DFT results

LDA on r2SCAN+rVV10 geometries gives an unsupported (001) nanosheet comprising 6 cationic layers of antipolar Pbca-Hf$_{0.5}$Zr$_{0.5}$O$_{2}$ (indexed on a 10.0 × 5.2 × 5.1 Å cell, Hf and Zr in alternate planes, bare, doped with 2 N for O and 1 O vacancy per 53 Å² cell, dopants in the second cation layer) (remark: the same calculation in r2SCAN+rVV10 missed its lab check; includes a lasting rearrangement of the host; includes a move of the O vacancy to the surface; the doped film is only metastable with the dopants in the middle; includes a lasting rearrangement of the host with the dopants in the middle; includes a rearrangement of a face with the dopants in the middle) a dopant segregation energy with respect to the film centre (negative if favourable) of -0.384 eV per N.
transition-state theory on r2SCAN+rVV10 gives the ligand transfer F* + Hacac → acac* + HF, which hands acac to a top Al atom (originally bonded to 3 N and 3 F) on AlN(0001) with 75 % F coverage relative to top-layer Al (A = 1.33 nm² per surface cell) (remark: this method missed its lab check on barriers; a bond has opened before the start, over an unknown barrier; the barrier may be largely the molecule's release from another site; the polar slab has an unscreened field; the products lie above the transition state) a log10 of the rate coefficient in s⁻¹ for crossing the activation barrier from the adsorbed state, 150 °C of 7.0, a log10 of the rate coefficient in s⁻¹ for crossing the activation barrier from the adsorbed state, 250 °C of 8.1 and a log10 of the rate coefficient in s⁻¹ for crossing the activation barrier from the adsorbed state, 350 °C of 8.9.
harmonic transition-state theory on r2SCAN+rVV10//rev-vdW-DF2 predicts that the reaction Ti(N(CH3)2)4* + H* → Ti(N(CH3)2)3* + HN(CH3)2* on Si/Ti-terminated Ti5Si3(0001) (remark: the same calculation in rev-vdW-DF2 missed its lab check on barriers; run without spin, with rev-vdW-DF2's change with spin added; the program warned about an electronic state; an H atom lies under the surface at this top, so a lower path may exist; a much lower path may exist; only an estimate, as no saddle converged) has a log₁₀(k$_{1}$/s⁻¹), forward step, per site with θ = 1 for each adsorbed reactant, T = 200 °C of -7.3, a log₁₀(k$_{1}$/s⁻¹), forward step, per site with θ = 1 for each adsorbed reactant, T = 300 °C of -3.6, a log₁₀(k$_{1}$/s⁻¹), forward step, per site with θ = 1 for each adsorbed reactant, T = 400 °C of -1.1 and a log10 of the reverse reaction rate per site in s⁻¹ at unit coverages and 300 °C of 1.0.
HISS gives the (H$_\text{i}$–C$_\text{Si}$) defect complex in zinc blende Si$_{0.5}$Ge$_{0.5}$ (ordered alloy, total magnetic moment 1 μB for q = 0 and 0 μB for q = -1, metastable configuration for q = -1) (remark: the same atoms are lower as another defect; such barriers missed their lab check, and real ones can be far lower) a classical electron capture barrier at charge 0 from the configuration coordinate diagram of 0.00 eV, a Marcus barrier for electron capture in charge state 0 of 0.00 eV and a Marcus activation energy for hole capture by the defect in charge state -1 of 1.14 eV.
PBEsol ΔSCF on r2SCAN+rVV10 geometries predicts that a C atom (in C2H5; bonded to 3 H and C) of reacted GaEt3 (split into C4H10Ga (on Ge) and C2H5 (on Ge)) on Ge(100)-p(2×2) (clean, buckled dimers) (coverage 0.78 × 10¹⁴ cm⁻²) (remark: not checked against measurements; other products may be lower) has a BE(C 1s) − BE(C 1s of C bonded to 3 H and C in gaseous GaEt3) of -1.05 eV.
LAK on r2SCAN geometries gives a metal with a share of the trapped electrons at an O vacancy holding one H (charge -1; with two electrons trapped on metals) in amorphous oxide with a metal composition of In:Ga:Zn = 2:1:3 (remark: such values missed their lab check; a learned potential made the glass; most sites may ionize in a larger cell; some sites include a lasting rearrangement of the glass; most sites are probably less stable than at charge +1) a gallium-71 quadrupolar coupling magnitude C_Q averaged across 6 sites where the atom is gallium of 19.4 MHz, a minimum magnitude of C_Q(⁷¹Ga) over 6 such Ga sites of 14.2 MHz, a magnitude of the strongest ⁷¹Ga NMR quadrupolar coupling C_Q among 6 such Ga sites of 26.6 MHz and a 1σ spread of the ⁷¹Ga NQCC (C_Q, absolute value) across 6 Ga-occupied sites of 4.7 MHz.
DFT-HSE06 predicts that Si on P's site in InAl3P4 (space group P-43m) (an ordered alloy) (remark: not checked against measurements) has a ZPL of the conduction-band-to-defect transition (initial charge state 0) of 1.72 eV, a lattice reorganization energy λ (e⁻ capture, initial q = 0) of 0.32 eV, an average phonon energy for electron capture in charge state 0 of 36 meV, a lower bound on the HR factor for electron capture at charge 0 of 8.9, a classical energy barrier to non-radiative electron capture by the defect in charge state 0 of 1.53 eV and an emission peak energy for radiative electron capture in charge state 0 of 1.40 eV.
rev-vdW-DF2 gives solid C18H45B3N6 (SMILES CC(C)N(B1NB(N(C(C)C)C(C)C)NB(N(C(C)C)C(C)C)N1)C(C)C) (molecular crystal, Cc symmetry, 2 formula units per primitive cell) a density of 1.032 g/cm³, a lattice parameter (unique axis) of 11.391 Å and a lowest optical phonon frequency at Γ of 20 cm^-1.